Simulation summary

Task: estimate the EAM (force field) result for orthorhombic TiPt$_3$Ag$_2$ [Cmmm, orthorhombic] (remark: doubtful: it relaxed to a cell whose proportions differ from the given one's by over 8%).
Answer: atomic volume 15.6 Å³ per atom

Task: estimate the AM05 result for hexagonal YAuO$_2$ [P6$_3$/mmc, hexagonal].
Answer: orientationally averaged effective hole mass (harmonic average) 0.816 m_e

Q: What does HSE06 give for tetragonal LuNiGa$_5$ [P4/mmm, tetragonal] ((001) plane strained biaxially by +1.5%)?
A: The calculated energy band gap is 0.00 eV.

Q: What does B1WC give for rhombohedral GeSb$_6$S$_{10}$ [R$\bar{3}$m, rhombohedral]?
A: The calculated energy band gap is 0.95 eV.

Q: What does r2SCAN give for triclinic NaSeO$_4$ [P$\bar{1}$, triclinic]?
A: The calculated E$_g$ (direct) is 3.900 eV.

Q: What does SOGGA give for InAl5As4Sb2 [P3m1]?
A: The lowest optical-branch frequency at the BZ center (negative for an imaginary mode) is 25.78 cm^-1.

Q: What does evGW0@r2SCAN give for triclinic CdAuF$_5$ [P$\bar{1}$, triclinic] ((001) plane strained biaxially by -0.75%)?
A: The calculated E$_g$ (direct) is 6.909 eV.

Q: What does SG4 give for trigonal cesium hexachlorocerate(IV) [P$\bar{3}$m1, trigonal]?
A: The single-crystal elastic constant C33 is 14.11 GPa, the single-crystal elastic constant C44 is 3.01 GPa, the Poisson's ratio from the Hill-averaged bulk and shear moduli is 0.285, the polycrystalline longitudinal sound velocity is 2.132 km s⁻¹, the isotropic aggregate V$_S$ is 1.169 km s⁻¹ and the θ$_D$ from elastic constants is 120.7 K.

Q: What does HSEsol+SOC give for hexagonal Ba$_5$Ga$_5$Sn [P$\bar{6}$m2, hexagonal] ((0001) plane strained biaxially by +3.6%)?
A: The density of states N(E) averaged over approximately E$_F$ ± 0.4 eV is 0.317 states/eV per atom.

Q: What does rev-vdW-DF2 give for C14H4Se12 [P21]?
A: The orientationally averaged effective hole mass (harmonic average) is 1.049 m_e.

Task: estimate the mBEEF result for Cu3InSn3Bi [Pmm2] (remark: doubtful: the k-mesh, or the interpolation on it, may be too coarse).
Answer: density of states N(E) averaged over approximately E$_F$ ± 0.2 eV 0.344 states/eV per atom

Task: estimate the PBEsol result for orthorhombic Zr$_6$TiV$_3$Ag$_2$ [Cmcm, orthorhombic] (remark: not the ground state; doubtful: the run may have ended in a false, metastable or unconverged electronic or spin state).
Answer: ΔH$_f$ 0.06 eV atom⁻¹

Task: estimate the r2SCAN result for KLiZnO2 [C2/m] (+1.2% uniaxial strain along [001]).
Answer: lattice parameter a 10.77 angstrom, cell parameter along the b axis 3.329 angstrom, lattice parameter c 8.304 angstrom, density ρ 3.711 g cm⁻³, ⟨d$_{NN}$⟩ 2.120 angstrom and shortest bond length from O to its first coordination sphere 1.918 angstrom

Q: What does GFN1-xTB (tight binding) give for Nb7Ni [R-3m]?
A: The atomic volume is 18.6 Å³ per atom.

Q: What does WC give for tetragonal Cr$_6$AlSi [P4/mmm, tetragonal] (remark: doubtful)?
A: The magnetic moment per atom is 0.61 Bohr magnetons per atom.

Task: estimate the r2SCAN+rVV10 result for cubic double perovskite strontium aluminum niobate.
Answer: calculated E$_g$ (direct) 3.499 eV